Calculated properties

1. TlNdTe2 (R-3m): r²SCAN+rVV10 ω_max 160 cm-1, highest long-wavelength LO phonon frequency ωLO 160 cm-1, average phonon wavenumber 81 cm-1, Debye characteristic temperature from the first moment of the phonon spectrum 155 K, largest phonon DOS gap 0 cm-1, ZPVE 15.0 meV per atom
2. Cs2TiF6 (P-3m1): r²SCAN highest longitudinal-optic (LO) polar mode frequency 647 cm-1
3. Rb₃V₅O₁₄ (P31m, no. 157): r²SCAN (remark: signs depend on the cell's orientation) piezoelectric tensor component e11 0.12 C m⁻², piezoelectric tensor component e15 0.43 C m⁻², piezoelectric tensor component e31 0.11 C m⁻², piezoelectric tensor component e33 0.32 C m⁻²
4. Nd₂HgO₄ (C2/m, no. 12): r²SCAN one-dimensional rms displacement of Nd atoms at 0 K 0.031 Å, one-dimensional rms displacement of Hg atoms at 0 K 0.035 Å, one-dimensional rms displacement of O atoms at 0 K 0.058 Å
5. LaCu₂AlS₄ (I222, no. 23): r²SCAN (remark: has imaginary modes; without LO-TO splitting) highest optical phonon frequency at Γ 452 cm-1
6. TiAsTe (Immm, no. 71): HSE06+SOC thermoelectric power of the undoped crystal parallel to the c axis at room temperature 18 μV K⁻¹, thermoelectric power of the undoped crystal parallel to the c axis at 600 K 25 μV K⁻¹, thermoelectric power of the undoped crystal parallel to the c axis at 900 K 24 μV K⁻¹
7. P₂S₇ (P-1, no. 2), mobile electrons: r²SCAN+SOC highest power factor normalised by the relaxation time at room temperature 5.4 ×10¹⁰ W/(m K² s), highest power factor normalised by the relaxation time at 600 K 14 ×10¹⁰ W/(m K² s), highest power factor normalised by the relaxation time at 900 K 20 ×10¹⁰ W/(m K² s)
8. MgB (R-3m, no. 166): r²SCAN+rVV10 nearest-neighbour B–B distance 1.80 Å, Mg–B nearest-neighbor distance 2.45 Å